Computed values

Compound & Space group & Theory & DOS(E$_{F}$) [per eV per atom] \\
\hline
Ba3SnO & Imma & r2SCAN+rVV10 & 0.022 \\
GaPtPdLi & I$\bar{4}$m2 & r²SCAN & 0.19 \\
CuMgBaAs$_{2}$ & I$\bar{4}$m2 & r²SCAN & 0.47 \\
Al$_{8}$GaAu$_{4}$La & I4/mmm & r²SCAN & 0.27 \\
GaIr$_{4}$Y$_{2}$Si$_{3}$ & P$\bar{4}$m2 & r²SCAN & 0.54 \\
Au$_{2}$CuRhBa$_{6}$ & R3 & r²SCAN & 0.52 \\
AmCuOSe & P4/nmm & r²SCAN & 0.45 \\
Mo$_{2}$VB$_{2}$ & Cmmm & r²SCAN & 0.42 \\
ZrCo4Sn6 & I-42m & r²SCAN & 0.49 \\
Ni$_{12}$CrSi$_{3}$ & P4/mmm & r²SCAN & 0.57 \\
Al$_{7}$Au$_{12}$La$_{2}$ & P$\bar{6}$ & r²SCAN & 0.38 \\
K$_{2}$Mn$_{3}$As$_{3}$O$_{12}$ & C2/c & r2SCAN+U & 0.050 \\
KSrFeCmO$_{6}$ & F$\bar{4}$3m & r2SCAN+U & 0.040 \\
ordered LaGa$_{1.5}$Al$_{1.5}$ & Pm & r²SCAN & 0.30 \\
PtPd$_{3}$Ba$_{8}$ & R$\bar{3}$m & r2SCAN+rVV10 & 0.43 \\
LaSc4Al5 & P4/mmm & r²SCAN & 0.43 \\
Mn6Fe6GeSi3 & R-3m & r²SCAN & 0.44 \\
La$_{5}$Sb$_{4}$Te & Immm & r2SCAN+rVV10 & 0.27 \\
In$_{5}$Ag$_{2}$ & I4/mmm & r²SCAN & 0.38 \\
Sn$_{2}$AlBa$_{8}$ & C2/m & r²SCAN & 0.29 \\
CrFe3Pt12 & P4/mmm & r²SCAN & 0.87 \\
ordered Hf$_{0.5}$Ti$_{0.5}$Ni$_{2}$Al & P$\bar{6}$m2 & r²SCAN & 0.65 \\
CuPt$_{2}$Sc$_{4}$ & R$\bar{3}$m & r²SCAN & 0.69 \\
Sn$_{4}$SbAsSe$_{2}$ & P2/m & r2SCAN+rVV10 & 0.57 \\
Ni$_{4}$Mg$_{9}$La$_{11}$ & Cmmm & r²SCAN & 0.85 \\
PdAuZnGa & F-43m & r²SCAN & 0.28 \\
SnPd$_{2}$LaAs & P4/nmm & r²SCAN & 0.57 \\
B2 thorium monoantimonide & - & r2SCAN+rVV10 & 0.52 \\
SrSn2Se4 & Cmcm & r2SCAN+rVV10 & 0.24 \\
Ga$_{3}$Pt$_{2}$La & Cmcm & r²SCAN & 0.35 \\
Sc5GeTe4 & I4/m & r²SCAN & 0.64 \\
Mn2FeCoP2 & Pmc21 & r²SCAN & 0.44 \\